At the DFT-LDA level, 1T-HfTe2 (P-3m1) shows a density of states within about 0.4 eV of the Fermi level of 0.281 states/eV per atom.
At the r²SCAN+SOC level, the (11-20) face of BaThSb2 (R-3m) (6.9 Å slab) shows a work function of 3.3 eV.
According to DFT (PBEsol), TiNbGe (P4/nmm) has a density of states within about 0.4 eV of the Fermi level of 0.662 states/eV per atom.
At the DFT (PBEsol) level, Sc3Ru2Ni (P4/mmm) shows a bulk modulus of 142 GPa.
At the vdW-DF3-opt1 level, the (11-20) face of Mo3Ru2Ni (P-6m2) (8.2 Å slab) (remark: doubtful: it includes the strain energy of another functional's geometry) shows a surface energy of 2.9 J/m².
At the TM level, a neutral indium-site vacancy (VIn) in Mn2FeInN (P4/mmm) (30-atom supercell, referenced to the pure elements) (remark: doubtful: it includes the strain energy of another functional's geometry) shows a formation energy of 2.1 eV.
At the DFT (r2SCAN) level, antifluorite K2ReBr6 (remark: not the ground state) shows a bulk modulus of 16 GPa.
According to hybrid DFT (HSE06), KBi2SbO6 (R3) has a calculated widest gap near the Fermi level of 3.759 eV and a calculated gap between filled and empty levels of 3.759 eV.
According to hybrid DFT (HSE06), substitutional bismuth on the tellurium site (BiTe) (site 5 of 5) in Zn8Se3Te5 (Cm) (10% Bi doping) has a calculated widest gap near the Fermi level of 0.904 eV and a calculated gap between filled and empty levels of 0.000 eV.
According to PET-OMAD-S (machine-learned potential), In2GaAlNP3 (Cm) has a volume of 20 Å³ per atom.
At the DFT (r2SCAN) level, the (010) face of CaPtSi (P21/c) (8.6 Å slab) shows a density of states within about 0.2 eV of the Fermi level of 0.430 states/eV per atom.
At the hybrid DFT (HSE06) level, the (100) surface of FePdNi (I4mm) (3.9 Å film) shows a net magnetic moment of 1.5 μB per atom.